## CCH<sub>2</sub>CH<sub>2</sub>CHCHCH<sub>2</sub>CH<sub>2</sub>CH ring adsorbed on Ir(100)
rev-vdW-DF2 results
remark: some starts fell apart, so it may be short-lived
shortest bond from adsorbate C to surface Ir: 2.06 Å
shortest bond from adsorbate H to surface Ir: 1.90 Å
longest C-C bond length within the adsorbate: 1.55 Å
C-H bond length within the adsorbate: 1.17 Å